Simulation summary

ZrCo2Al (Fm-3m), with the lattice vectors of ZrCo2Ga by DFT (PBEsol) => K0 184 GPa
SrAuSe2 (C2/m) by DFT-LDA (remark: doubtful: the cells may differ in a second way, such as a distortion that only some of them made, so their differences needn't come from the stated change) => density of electronic states g(E) within roughly 0.2 eV on either side of the Fermi level 0.759 states/eV per atom, average vF 3.025 10⁵ m/s